Computed values

the gas-phase reaction Bi(NHMe)3 → BiH(NHMe)2 + HN=CH2 was studied in transition-state theory on r2SCAN-D4//PBE0-D3(BJ) (remark: not checked against measurements), where its log10 of the high-pressure-limit unimolecular rate constant k∞ in s⁻¹ at 200 °C equals -4.8, its log10 of the high-pressure-limit unimolecular rate constant k∞ in s⁻¹ at 300 °C equals -1.7 and its log10 of the high-pressure-limit unimolecular rate constant k∞ in s⁻¹ at 400 °C equals 0.6.